| Compound | System | Functional | Remark | Quadrupole coupling C_Q of ¹⁷O [MHz] |
|---|---|---|---|---|
| low-density non-crystalline InGaZnO4 (mass density 4.75 g/cm³) | O atom (bonded to 3 In and 1 Ga; 2.74 Å from the defect) at an O vacancy holding two H (charge +2; as one H on metal and a hydroxyl; the missing O was bonded to 2 In, 1 Ga and 1 Zn; nearest metals Ga at 1.9 Å, In at 2.2 Å, In at 2.6 Å, Zn at 2.6 Å and Zn at 3.5 Å) | LAK on r2SCAN geometries | such values missed their lab check; a learned potential made the glass | 2.36 |